When MgBeTe2 [Pmn21] is calculated with HSE06, the electronic permittivity is 5.89, the refractive index is 2.43, the birefringence is 0.007, the reflectance below the gap is 0.174 and the electronic polarisability is 16.3 Å³ per formula unit. When SrAg2GeS4 [I222] is calculated with r²SCAN, the highest polar longitudinal frequency is 408 cm-1. We ran r²SCAN on LaBS3 [P21/m] and found that its rms displacement at 298 K (La, a) is 0.110 Å, its rms displacement at 298 K (La, b) is 0.125 Å, its rms displacement at 298 K (La, c) is 0.106 Å, its rms displacement at 298 K (B, a) is 0.111 Å, its rms displacement at 298 K (B, b) is 0.099 Å and its rms displacement at 298 K (B, c) is 0.110 Å. We ran r²SCAN on La5O2NS4 [C2/m] (calculated at 600 K) and found that its frequency below which heat is carried in 100 nm grains (50%) is 53 cm-1 and its frequency below which heat is carried in 100 nm grains (90%) is 127 cm-1. When beta-Ti3Au [Pm-3n] is calculated with r²SCAN, the mean linear thermal expansion at 300 K is 10.2 ppm/K, the mean linear thermal expansion from 300 to 1000 K is 10.8 ppm/K, the fully quasi harmonic thermal expansion at 300 K is 10.7 ppm/K, the electrons part of thermal expansion is 0.1 ppm/K, the mean Gruneisen parameter at 300 K is 1.80 and the thermal pressure at 300 K is 4.3 MPa/K. We ran r2SCAN+U on LiVP2O7 [P21] (calculated at 300 K) and found that its cubic forces at classical thermal displacements percent of harmonic is 13, its four phonon percent of heat carrying phonons scattering is 14 and its tunnelling percent of conductivity is 6. When GeS2 [I-42d] is calculated with r²SCAN, the highest mode slope is 6.3 cm-1/GPa, the highest mode Gruneisen parameter is 0.34, the least Gruneisen parameter of modes from 50 cm-1 is 0.0 and the bulk modulus is 22 GPa. As measured, GeS2 (amorphous) has a bulk modulus of 13.5 GPa. We ran r²SCAN on orthorhombic Dy2TiO5 (calculated at 300 K) and found that its lattice thermal conductivity within one 100 nm grain (a) is 3.1 W/(m K), its lattice thermal conductivity within one 100 nm grain (b) is 6.2 W/(m K) and its lattice thermal conductivity within one 100 nm grain (c) is 3.3 W/(m K). We ran r2SCAN+U on NiFe2(PO4)3 [R-3c] (calculated at 300 K) and found that its median free path (heat carriers) is 22 nm, its median speed (heat carriers) is 3.5 km/s and its median lifetime (heat carriers) is 4.7 ps. When NiCr5S8 [P2/m] (calculated at 300 K) is calculated with r²SCAN, the median free path (heat carriers) is 25 nm, the median speed (heat carriers) is 3.3 km/s and the median lifetime (heat carriers) is 7.0 ps. We ran r2SCAN+rVV10 on Cs2CuNbSe4 [Fddd] and found that its vibrational free energy (50 K) is 22 meV/atom, its vibrational free energy (100 K) is 14 meV/atom, its vibrational free energy (200 K) is -15 meV/atom, its vibrational free energy (298 K) is -56 meV/atom, its vibrational free energy (600 K) is -223 meV/atom and its vibrational free energy (1000 K) is -505 meV/atom. When RbBaPO4 [Pnma] is calculated with r²SCAN, the nearest neighbours (P–O) is 1.55 Å, the nearest neighbours (Ba–O) is 2.74 Å and the nearest neighbours (Rb–O) is 2.90 Å. We ran r²SCAN on Ta2FePtSn2 [I-42d] and found that its largest shear thickness coupling k2 is 7.6 %, its largest clamped film e31f is 1.77 C/m² and its largest harvesting figure is 10.9 GPa. We ran r2SCAN and r2SCAN+rVV10 on InTe [P63/mmc] and found that its static permittivity is 10. When InGaVF6 [P312] (calculated at 300 K) is calculated with r2SCAN+U, the median free path (heat carriers) is 2.0 nm, the median speed (heat carriers) is 1.6 km/s and the median lifetime (heat carriers) is 1.3 ps. When Cd5(BO3)3F [Cm] is calculated with r²SCAN, the strongest infrared line is 1237 cm-1, the strongest infrared line's intensity is 4148 km/mol, the total infrared intensity is 12041 km/mol and the highest polar longitudinal frequency is 1350 cm-1.